Calculated properties

Hf4PdCd [C2/m], -3% uniaxial strain along [010], other dimensions held | SevenNet-l3i5 (machine-learned potential) | energy difference ΔE with respect to the unstrained lattice 8.851 meV/atom | σ_uniaxial (tensile > 0) -4.668 GPa
Sc2Ga2Al3N7 [Cm, no. 8], (001) biaxial strain, ε = -2.4% | PBEsol | cell volume per atom 9 A^3/atom